Calculated properties

formula	symmetry	system	theory	remark	log₁₀(N_vac/N_host) for a trapped F fraction of 0.5 at T = 100 °C	log₁₀(N_vac/N_host) for a trapped F fraction of 0.5 at T = 400 °C	log₁₀(N_vac/N_host) for a trapped F fraction of 0.5 at T = 800 °C
Nb2N	P-31m	F bound to the Nb vacancy	r2SCAN+rVV10 on rescaled r2SCAN geometries	not checked against measurements	-33.1	-18.6	-11.8